We ran LAK on r²SCAN geometries on bulk InAs (F-43m) in which 1.56% of the indium sites are occupied by scandium (impurity density 2.8×10²⁰ cm⁻³) (periodic impurity array (q = 0), undoped r2SCAN+rVV10 latt. params., w/o SOC) (remark: not checked against measurements) and found that its number of free carriers per dopant in the host's bands is 0.00. When one impact of a neutral 25 eV Ar atom on Si(111)–CH3 (incident along the normal, on a line that passes 1.03 Å from H 2.3 Å above the top and 1.30 Å from H 2.3 Å above the top, slab at 0 K, at the moment of the greatest force on the projectile) is calculated with r²SCAN molecular dynamics (remark: one trajectory, not a mean), the force on the projectile is 8.3 eV/Å, the distance from the projectile to the nearest Si atom is 1.97 Å, the depth of the projectile (below the host's highest atom, negative above it) is 2.17 Å and the kinetic energy of the projectile is 0.93 eV. We ran r²SCAN on an In atom (bonded to 6 O; 3.64 Å from the defect) at an O vacancy holding one H (charge -1; as H on metal; the missing O was bonded to 1 In and 2 Ga; nearest metals Ga at 1.7 Å, Ga at 1.8 Å, In at 2.4 Å, Zn at 2.8 Å and Zn at 3.2 Å) in amorphous InGaZnO4 (remark: such values missed their lab check, which had only other elements; a learned potential made the glass; metals trap two of the electrons, and in HSE06 such forms are almost never as stable as charge +1) and found that its quadrupole coupling C_Q of ¹¹⁵In is -133 MHz and its field-gradient asymmetry η is 0.81. We ran RPBE at r²SCAN's lattice on the silicon-boron pair (Si_Al–B_Al) in wurtzite aluminium nitride (P63mc) (charge 0, C1 symmetry, local vibrational mode: the 3rd highest of 3, mostly of atoms other than the defect's B and Si, in a phonon gap) (remark: its lab check passed, but had no case like this) and found that its harmonic wavenumber is 595 cm-1. When the surface reaction CH3CH(CH3)OH_ads → CH3CH(CH2)OH_ads + H_ads on Mo(110) with 4.5 × 10¹⁴ cm⁻² of preadsorbed N(CH3)2 (slab cell with a surface area of 1.12 nm²) is calculated with rev-vdW-DF2 (remark: this method missed its lab check on clean surfaces' barriers; the layer rearranges into a higher form than its reference, and a lower one may exist; it binds differently on the clean surface), the energy of the transition state less that on the clean surface, both relative to the gas is 1.01 eV. We ran r²SCAN on manganese on the silicon site (Mn_Si) in rhodium monosilicide (Pnma) (remark: not checked against measurements) and found that its solution energy (against bulk Mn and bulk Si) is 1.95 eV. When YCoGe2 (Cmcm) is calculated with TASK (remark: not checked against measurements), the ballistic conductance per area (across the (111) plane) is 0.652 ×10¹⁵ S/m² and the ballistic conductance per area (mean over all planes) is 0.554 ×10¹⁵ S/m². We ran r²SCAN on an extra Be atom in amorphous Ta75Si25 (relaxed from the largest voids, mean over sites) (remark: a learned potential made the glass) and found that its magnetic moment of Be (at rest) is 0 μB and its distance from Be to its nearest atom (at rest) is 2.22 Å.